DFT results

[transition-state theory on ωB97M-V//r2SCAN+rVV10] methylated a-SiO2 (SiOCH model) with 2.8 Si-CH3 and 1.4 OH per nm², reaction [C7H5O2]* + Ru(EtCp)2 → EtCp* + [C7H5O2]Ru(EtCp) (Ru(EtCp)2 = bis(ethylcyclopentadienyl)ruthenium) at a full inhibitor layer of benzoic acid (bound by PhCOOH + OH* → C7H5O2* + H2O; 0.7 per nm²), 1.45 nm² supercell, gas pressure 10 Pa (remark: not checked against measurements; a higher saddle may lie on the way; from a constrained structure, not a true saddle; one patch of a glass that a learned potential made; the slab may have a lower form; with estimated vibrations): log10 of the rate constant of the reaction from the adsorbed state in s⁻¹ (250 °C) = -26.7